First-principles data

formula	symmetry	system	method	remark	step formation energy E$_{step}$ per unit cell along the step [meV]	step formation energy β per unit length [meV/Å]
cobalt	P6$_3$/mmc	step along [0001] on the (10-10) surface, unreconstructed, terrace ending in a close pair of planes, one layer high, from the vicinal (4-1-30) surface with terraces 8.6 Å wide, second lowest-energy edge termination in PBEsol, whose least coordinated atom is Co with 5 neighbours	r2SCAN+rVV10 on rescaled PBEsol geometries	this method missed its lab check; a single point with large forces left, so relaxing it would change the energy	1024	255.7